Calculated properties

Formula, System, Theory, Remark, Effective coordination number of Y, Largest displacement of Y from its ideal site [Å], Mean bond length of P [Å], Shortest bond of P [Å], Effective coordination number of P, Largest displacement of P from its ideal site [Å]
rutile TiO₂ codoped with 1 Y_Ti and 1 P_Ti per 16 f.u., "minimum-energy configuration among those examined, symmetry P1, at zero applied stress", r2SCAN+rVV10, not checked against measurements; the rutile cell can't hold a distortion that may lower it, 5.9, 0.37, 1.544, 1.529, 4, 0.66